Calculated properties

| Compound | Symmetry | Functional | Bulk modulus B [GPa] |
|---|---|---|---|
| orthorhombic Ag$_3$Ga$_2$Te$_5$ | No. 44 | DFT-r2SCAN | 46 |
| orthorhombic Sc$_5$Si$_4$ | No. 62 | DFT-r2SCAN | 94 |
| cubic Ra$_2$InNbO$_6$ | No. 225 | DFT-r2SCAN | 151 |
| orthorhombic PbTcO$_3$ | No. 74 | DFT-r2SCAN | 191 |